Simulation summary

* gaseous Si3H8, name: trisilane: binary-encounter-Bethe (BEB) theory on Hartree-Fock orbitals with an ωB97M-V threshold (remark: not checked against measurements) peak total electron-impact ionization cross section 12.9 Å², electron energy at the peak of the ionization cross section 59 eV
* gaseous TaO2Br, name: bromodioxotantalum: binary-encounter-Bethe (BEB) theory on Hartree-Fock orbitals with an ωB97M-V threshold (remark: not checked against measurements; Hartree-Fock's electronic state may differ from DFT's) peak total electron-impact ionization cross section 10.3 Å², electron energy at the peak of the ionization cross section 80 eV
* gaseous Cu(PF3), name: (trifluorophosphine)copper: binary-encounter-Bethe (BEB) theory on Hartree-Fock orbitals with an ωB97M-V threshold (remark: not checked against measurements; Hartree-Fock's electronic state may differ from DFT's) peak total electron-impact ionization cross section 8.25 Å², electron energy at the peak of the ionization cross section 108 eV
* gaseous VF5, name: vanadium pentafluoride: binary-encounter-Bethe (BEB) theory on Hartree-Fock orbitals with an ωB97M-V threshold (remark: not checked against measurements; its ionization threshold is unsure; Hartree-Fock's electronic state may differ from DFT's) peak total electron-impact ionization cross section 7.46 Å², electron energy at the peak of the ionization cross section 128 eV
* gaseous Cl2, name: chlorine: binary-encounter-Bethe (BEB) theory on Hartree-Fock orbitals with an ωB97M-V threshold peak total electron-impact ionization cross section 6.35 Å²
* gaseous CF3CHO, name: trifluoroacetaldehyde: binary-encounter-Bethe (BEB) theory on Hartree-Fock orbitals with an ωB97M-V threshold peak total electron-impact ionization cross section 7.11 Å²
* gaseous SiH(NHtBu)2, name: bis(tert-butylamido)hydridosilicon: binary-encounter-Bethe (BEB) theory on Hartree-Fock orbitals with an ωB97M-V threshold (remark: not checked against measurements) peak total electron-impact ionization cross section 28.9 Å², electron energy at the peak of the ionization cross section 74 eV
* gaseous Si(OEt)2, name: diethoxosilicon: binary-encounter-Bethe (BEB) theory on Hartree-Fock orbitals with an ωB97M-V threshold (remark: not checked against measurements) peak total electron-impact ionization cross section 16.2 Å², electron energy at the peak of the ionization cross section 79 eV
* gaseous CuCp(NH3), name: ammine(cyclopentadienyl)copper: binary-encounter-Bethe (BEB) theory on Hartree-Fock orbitals with an ωB97M-V threshold (remark: not checked against measurements; Hartree-Fock's electronic state may differ from DFT's) peak total electron-impact ionization cross section 17.7 Å², electron energy at the peak of the ionization cross section 81 eV
* gaseous Zr(NEt2), name: (diethylamido)zirconium: binary-encounter-Bethe (BEB) theory on Hartree-Fock orbitals with an ωB97M-V threshold (remark: not checked against measurements; Hartree-Fock's electronic state may differ from DFT's; a ground state's spin is unsure) peak total electron-impact ionization cross section 18.8 Å², electron energy at the peak of the ionization cross section 66 eV
* gaseous TaCl4(OEt), name: tetrachloro(ethoxo)tantalum: binary-encounter-Bethe (BEB) theory on Hartree-Fock orbitals with an ωB97M-V threshold (remark: not checked against measurements; Hartree-Fock's electronic state may differ from DFT's) peak total electron-impact ionization cross section 21.7 Å², electron energy at the peak of the ionization cross section 76 eV
* gaseous Sn(OEt), name: ethoxotin: binary-encounter-Bethe (BEB) theory on Hartree-Fock orbitals with an ωB97M-V threshold (remark: not checked against measurements) peak total electron-impact ionization cross section 11.3 Å², electron energy at the peak of the ionization cross section 67 eV